Simulation summary

Formula; Symmetry; Case; experimental value; Theory; Result
LiBS2; #122; -; -; r²SCAN; cell volume per atom 15 A^3/atom
NaGe2VO6; #15; -; -; r²SCAN+rVV10; E_f -2.1 eV atom⁻¹
TlCu2PdO4; I4/mmm; -; -; r²SCAN+rVV10; "site magnetic moment (max.) 0.50 Bohr magnetons; Js 0.00 T; magnitude of the spin polarization at the Fermi level 0.0 %; magnetic energy difference ΔE = E_other − EFM (lowest-energy other order) -67 meV per magnetic atom"
TaFeP; #62; -; -; r²SCAN; "ρ 11.92 g/cm³; formation energy ΔEcp relative to the most competing phases -47 meV/atom; cohesive energy 6.07 eV atom⁻¹; DOS(EF) 0.23 per eV per atom"
Pb2OsBr6; #14; -; -; r²SCAN+rVV10; "ρ 7.21 g/cm³; formation energy ΔEcp relative to the most competing phases 139 meV/atom; cohesive energy 3.26 eV atom⁻¹"
Sr2SnO4; #138; -; -; r²SCAN; magnetic moment 0.0 μ_B/atom
MgS2O7; #2; -; -; DD-r²SCANH; computed bandgap 11.0 eV
Rb4(O2)3; #161; -; Rb4(O2)3 (I-43d): density = 3.53 g/cm³ (273 K); r²SCAN; "ρ 3.72 g/cm³; formation energy ΔEcp relative to the most competing phases -7 meV/atom; cohesive energy 3.02 eV atom⁻¹; DOS(EF) 0.48 per eV per atom"
Mn2NiAuSb2; #115; -; -; r²SCAN; "site magnetic moment (max.) 4.14 Bohr magnetons; Js 0.90 T; magnitude of the spin polarization at the Fermi level 79 %; magnetic energy difference ΔE = E_other − EFM (lowest-energy other order) 98 meV per magnetic atom"
Sc6CdZnN2; #225; -; -; r²SCAN; "ρ 4.57 g/cm³; cohesive energy 4.73 eV atom⁻¹; DOS(EF) 0.18 per eV per atom"
MgNiO2; #123; -; -; GGA-PBE; "site magnetic moment (max.) 1.35 Bohr magnetons; Js 0.00 T; magnetic energy difference ΔE = E_other − EFM (lowest-energy other order) -361 meV per magnetic atom"
ZnFeO2; #43; start: HSE06; -; spin-polarised G0W0@HSE06 (with PBE+U's spin-orbit coupling added); "SOC-corrected G₀W₀ bandgap (HSE06 starting point) 1.27 eV; CBM spin splitting (G0W0+SOC, HSE06 starting point) 0.00 eV; E(lowest empty d) − E_CBM (G₀W₀/HSE06 + SOC) 2.99 eV"
BaThTi2O6; #13; -; -; r²SCAN+U; cell volume per atom 13 A^3/atom
ZrTaSi; #139; -; -; GGA-PBE; magnetic moment 0.0 μ_B/atom
CrSCl; #62; -; -; GGA-PBE; magnetic moment 0.0 μ_B/atom
PbGeS3; Cmce; -; -; r²SCAN; cell volume per atom 27 A^3/atom
Li2MgF4; #74; -; -; r²SCAN+U; computed bandgap 8.4 eV
BaGaGe; #187; -; -; r²SCAN; E_f -0.6 eV atom⁻¹
K2MoCl4; #123; -; -; HSEsol; cell volume per atom 29 A^3/atom
CrNbTcO6; #102; -; -; r²SCAN+U; E_f -2.4 eV atom⁻¹
Cs3NaBe2F8; #164; -; -; r²SCAN; magnetic moment 0.0 μ_B/atom
S3O3F8; P1; -; -; r²SCAN+D4; "ρ 2.50 g/cm³; formation energy ΔEcp relative to the most competing phases 104 meV/atom"
zinc-blende BeSe; F-43m; -; -; r²SCAN+rVV10; E_f -0.9 eV atom⁻¹
RaMn2As2; #139; -; -; r²SCAN+rVV10; "ρ 6.75 g/cm³; formation energy ΔEcp relative to the most competing phases -195 meV/atom; cohesive energy 3.90 eV atom⁻¹"
CsNaTa2O6; Fm-3m; -; -; r²SCAN; bulk modulus 204 GPa
RhTe4; #14; -; -; r²SCAN+rVV10; cell volume per atom 28 A^3/atom
Sr9ZnO10; #12; spin-unpolarized; -; r²SCAN+U; cell volume per atom 17 A^3/atom
Lu7Cr5O18; #14; compare: mixture; -; LDA against the same mixture; E(compound) − E(competing-phase mixture) in DFT-LDA 41 meV/atom
ordered K0.5Na0.5Si4; #10; -; -; r²SCAN+rVV10; "elastic shear modulus 18 GPa; elastic modulus (E) 46 GPa"
Rb2PdH2; #139; -; -; r²SCAN; E_f -0.3 eV atom⁻¹
S2N2; #14; -; -; rev-vdW-DF2; magnetic moment 0.0 μ_B/atom
Ba2AsBr; R-3m; -; -; GGA-PBE; "ρ 4.52 g/cm³; formation energy ΔEcp relative to the most competing phases -56 meV/atom; cohesive energy 3.67 eV atom⁻¹"